First-principles data

Zn4NiMnGa2 in P4/mmm was studied in r²SCAN (remark: not the ground state), where its formation energy from the elements equals 0.03 eV/atom.
Co7Cu in Fm-3m, No. 225 (on the lattice of Pd7Cu) was studied in WC, where its D(E) averaged from about 0.2 eV below to about 0.2 eV above EF equals 1.588 states/eV per atom, its spin polarization P close to the Fermi level equals -77.07 % and its maximum site-projected spin moment equals 1.875 Bohr magnetons.
Within LDA, USb2 in P4/nmm, No. 129 (remark: not the ground state; doubtful: differences from other cells or methods may come from unequal k-meshes, smearings or other settings) is found to have a spin polarization P close to the Fermi level of 82.91 %.
Ga6AlN3As4 in R3m, No. 160 (on the lattice of Ga6AlN3P4) was studied in r²SCAN, where its D(E) averaged from about 0.4 eV below to about 0.4 eV above EF equals 0.065 states/eV per atom.